First-principles data

With r²SCAN+rVV10, we obtain for the reaction Si-H + H2 → Si-H + H2 of one molecule with one Si-H bond in hydrogenated amorphous silicon carbonitride (SiCN:H) with 21% H (modelled as Si46N32C26H28) (at one 1.49 Å bond picked as typical, with the attacked Si bonded to 1 H, 1 N and 2 C, and the leaving H to 1 Si, with the molecule beside it, before it reacts) (remark: the glass is a bond-switching model) an interatomic distance from the attacked Si center to the leaving-group H of 1.48 Å, a Si(attacked)–H(attacking, from the molecule) distance of 3.58 Å, a r(attacking H···transferred H) of 0.75 Å and a d(H_leaving–H_transferred) of 2.12 Å.